AlB2-type MgB2 in P6/mmm was studied in BEEF-vdW, with its ensemble's spread, where its E_f equals -0.12 eV atom⁻¹. When it is measured, the formation enthalpy is -13.3 kcal/mol (298 K).
Within DFT-PBE, K2Mn(SO4)2·2H2O in No. 2 is found to have a length of lattice vector a of 6.661 Å, a unit cell dimension b of 7.570 Å, a c-axis length of 10.847 Å, a unit cell angle ∠(b, c) of 72.61 deg, a ∠(a, c) of 73.76 deg and a γ of 69.03 deg.